{"compound": "TiW2HfO8", "space_group": "No. 65", "method": "DFT-r2SCAN", "mean density of states in a window of roughly ±0.4 eV centred on E_F [states/eV per atom]": 0.377}
{"compound": "Re3S4Cl", "space_group": "P-1", "system": "-1.5% biaxial strain in the (001) plane", "method": "PBE0@PBE", "calculated bandgap [eV]": 2.41}